Simulation summary

Calculations on a (100)-oriented surface of intermetallic La5Ga2 (space group Ibam) (7.9 Å film) with HSE12s yield a density of states N(E) averaged over approximately EF ± 0.2 eV of 1.291 states/eV per atom.

Calculations on Bi-site Cd (Cd_Bi) (site 3 of 4) in Bi4 S2 Sb2 Te7 (space group P1) (1 in 8) with rVV10 yield a substitution energy E_sub of 0.29 eV.